First-principles data

According to HSE06 on r2SCAN+rVV10 geometries, tetragonal (P42/nmc) Hf0.5Zr0.5O2 with Ca on 6.25% of the cation sites and compensating vacancies on 3.12% of the O sites (clamped to the polar phase's (111) plane at -2% biaxial strain, in its own lowest orientation, one quasi-random Hf15Zr15Ca2O62 cell) (remark: not checked against measurements; the tetragonal cell is distorted, and is tetragonal only on average) has a HOMO energy relative to the polar Pca2_1 film, anion-aligned of 0.02 eV and a conduction band edge relative to that of the polar Pca21 film, with levels aligned at the anions of 0.29 eV. At the r2SCAN molecular dynamics level, one impact of a neutral 50 eV Ne atom on bare Si(100), with buckled dimers (p(2×2)) (incident along the normal, on a line that passes 1.79 Å from Si at the top and 0.84 Å from Si 1.4 Å below the top, slab at 0 K, depths below the host's highest atom, negative above it) (remark: one trajectory, not a mean) shows a kinetic energy of the target slab 17.9 fs into the simulation of 3.04 eV, a kinetic energy of the target slab 19.4 fs into the simulation of 5.82 eV, a kinetic energy of the target slab 47.3 fs into the simulation of 19.84 eV, a kinetic energy of the target slab 101.3 fs into the simulation of 13.75 eV, a kinetic energy of the target slab 299.3 fs into the simulation of 11.19 eV and a kinetic energy of the target slab 542.3 fs into the simulation of 8.67 eV. According to HISS, H interstitial near the nitrided SiO2/4H-SiC interface on the polar faces (0.3 Å into the amorphous SiO2 from interface 2, the C face, (000-1), of 4H-SiC against nitrided SiO2, bonded to 1 N at charge +1, bonded to 1 C at charge -1, Fermi level at the VBM of 4H-SiC, against H2 molecules) (remark: one site in one model; includes a wider rearrangement of the stack; its rebonding leaves an atom further out short of a bond; not checked against measurements) has a ΔEf, charge state 0 of -0.03 eV and a ΔEf, charge state -1 of 1.89 eV. According to RPBE//r2SCAN+rVV10, the etch step *OH + *OH → *O + H2O(g) (H2O forming from OH and a neighbouring OH; once the site has reacted with 2 HCl) on bare β-Ga2O3(010) slab (1.37 nm² surface cell) (remark: not checked against measurements; other bonds change too; the initial surface may have a lower form; the surface is metastable, as it has a lower form) has a reaction energy (to the separated products, at the best site found) of 1.60 eV. At the r2SCAN+rVV10 level, a single Na adatom on the bare anatase TiO2(101) surface shows a nearest-neighbour distance to O at the preferred adsorption site of 2.18 Å, a had at the global-minimum site (zero at the clean surface's outermost atom) of 1.00 Å, a Bader charge at the most stable site of 0.91 e and an adatom spin moment magnitude (Hirshfeld) at the preferred adsorption site of 0.00 μ_B. At the DFT (PBEsol) level, Cl randomly substituted for Ru in hexagonal Ru (ruthenium) [P63/mmc, No. 194] (concentration of 3.1 per 100 host sites) shows a density of states at the Fermi level of 0.82 states/(eV atom). According to r2SCAN+rVV10//rev-vdW-DF2, RuCl2(CO)2 on the mixed aluminum/ruthenium-terminated RuAl (110) surface (remark: the same calculation in rev-vdW-DF2 missed its lab check; the slab's lower magnetic state isn't used) has a ΔEf (vs. Ru(s), CH4(g), H2O(g), HCl(g), H2(g)) of -0.26 eV. At the LAK on r2SCAN geometries level, an O atom (bonded to 1 In and 2 Ga at 1.85 to 2.08 Å) in In-Ga-Zn oxide (amorphous, 1:2:1 metal atomic ratio) (sample 5, generated by quenching, no defect introduced) (remark: such values missed their lab check; a learned potential made the glass) shows a ¹⁷O QCC (C_Q) of 5.91 MHz. At the r2SCAN+rVV10//rev-vdW-DF2 level, dissociation of adsorbed SiH2Cl2 into SiHCl2* and H* on the Ru/Si-terminated (110) surface of CsCl-type RuSi at an extra Si precoverage of 14.4 nm⁻² (surface cell area 0.97 nm²) (remark: the same calculation in rev-vdW-DF2 missed its lab check on clean surfaces' barriers; the surface itself rearranges) shows a reverse barrier height, Eb,rev, from products at infinite separation on the surface of 1.20 eV. According to HSE06 hybrid DFT, hydrogen interstitial close to the amorphous HfO2/amorphous Al2O3 interface (distance to interface 1 = 5.8 Å, in a-HfO2, CN(O) = 1 at q = +1, CN(Hf) = 3 at q = -1) (remark: one site in one model) has a net spin moment of the cell at charge +1 of 0.00 μ_B, a d(H–O), shortest bond of the H atom, q = +1 of 0.999 Å and a q_IAO(H), charge state +1 of 0.36 e. At the r2SCAN meta-GGA level, C on Mg's site in MgZn3Se4 [P-43m] (an ordered alloy) shows a closest carbon–selenium distance, charge state -1 of 1.76 Å and an off-center displacement of C (charge state -1) of 2.89 Å. According to DD-r2SCAN, a nearest-neighbor Li_Zn–Li_i pair in wurtzite zinc oxide (ground-state structure at each charge state q) (remark: not checked against measurements) has a lowest eigenvalue of the elastic dipole tensor in charge state 0 (positive for lattice expansion) of 1.3 eV, a P2 (q = 0), elastic dipole tensor eigenvalue with P1 ≤ P2 ≤ P3 (positive for expansion) of 1.9 eV and a P1 in the 0 charge state (elastic dipole principal values ordered P1 ≥ P2 ≥ P3, positive for dilatation of the crystal) of 3.0 eV.